Simulation summary

Calculations on an O vacancy near the interface of HfO2/SiO2 on Si(110) (0.2 Å into the amorphous SiO2 from interface 1, the upper (110) face of Si against SiO2, at a site bonded to 2 Si) with HSE06 (remark: one site in one model; shallow levels aren't counted) yield a stable charge q for E_V ≤ E_F ≤ E_C of Si of 0.00 e.